Task: estimate the harmonic transition-state theory on optB88-vdW//rev-vdW-DF2 result for the step Rh(acac)(CO)2* → Rh(acac)(CO)* + CO* on an Rh(111) slab carrying 5.1 preadsorbed C2H5 per nm² (1.57 nm² cell, acac: acetylacetonate) (remark: the same calculation in rev-vdW-DF2 missed its lab check on clean surfaces' barriers; may be too fast, as any rise to the separated fragments isn't counted).
Answer: log10(k1/s⁻¹), forward step, T = 200 °C 10.1, log10(k1/s⁻¹), forward step, T = 300 °C 10.6, log10(k1/s⁻¹), forward step, T = 400 °C 11.0 and log10 of the reactive sticking coefficient at 300 °C, neglecting site blocking by the layer 0.0